compound & system & method & remark & result \\
\hline
a-InGaZnO4 obtained at a quenching rate of 270 K ps⁻¹ & Zn atom (bonded to 4 O; 3.16 Å from the defect) at interstitial H (charge -1; as a hydroxyl; nearest metals Zn at 2.4 Å, Zn at 2.5 Å, Ga at 2.5 Å, Zn at 2.9 Å and Zn at 3.1 Å) & LAK on r²SCAN geometries & such values missed their lab check; a learned potential made the glass; metals trap two of the electrons, and in HSE06 such forms are almost never as stable as charge +1 & quadrupole coupling C_Q of ⁶⁷Zn 13.4 MHz \\
bare W(110) surface & reaction Mo(CO)6 → Mo(CO)5* + CO* at a full inhibitor layer of trimethylamine (bound by NMe3 → C3H8N* + ½ H2; 3.4 per nm²), less one molecule per cell,, 1.48 nm² cell, gas at 10 Pa & transition-state theory on r²SCAN+rVV10 & not checked against measurements; an upper limit; the inhibitors move aside, over an unknown barrier; with estimated vibrations & log10 of the net rate per site in s⁻¹, ignoring competing reactions (150 °C) 4.2; log10 of the net rate per site in s⁻¹, ignoring competing reactions (250 °C) 4.2; log10 of the net rate per site in s⁻¹, ignoring competing reactions (350 °C) 4.1 \\